First-principles data

- clean Mo(110), Mo(CO)6 adsorbed on a full inhibitor layer of hexanethiol (bound by HexSH → C6H13S* + ½ H2; 5.9 per nm²), 1.54 nm² supercell: r2SCAN+rVV10 shortest O–H distance between the molecule and an inhibitor (O in the molecule, H in the inhibitor) 2.60 angstrom, z(Mo, precursor) − z(top heavy atom, undisturbed layer) 3.9 angstrom, total Bader charge of the adsorbed molecule -0.08 e
- clean Cu(111), tricarbonyl(trimethylenemethane)ruthenium adsorbed on a full inhibitor layer of p-toluidine (bound by toluidine → C7H8N* + ½ H2; 4.0 per nm²), 1.48 nm² supercell: r2SCAN+rVV10 shortest O–H distance between the molecule and an inhibitor (O in the molecule, H in the inhibitor) 2.50 angstrom, z(Ru, precursor) − z(top heavy atom, undisturbed layer) 2.8 angstrom, total Bader charge of the adsorbed molecule -0.02 e